* O2 adsorbed on Ir(111) precovered with 7.8 Cl per nm², 1.03 nm² cell: rev-vdW-DF2 (remark: the layer rearranges into a higher form than its reference, and a lower one may exist; the search may have missed a lower arrangement of the layer) Bader charge on the adsorbate (net) -0.65 e, ΔΦ_ads 0.14 eV, harmonic ν_max of the adsorbate 707 cm⁻¹